Calculated properties

PrAl₂Si₂ (space group No. 164); vdW-DF-cx; volume: 21.0 Å³ per atom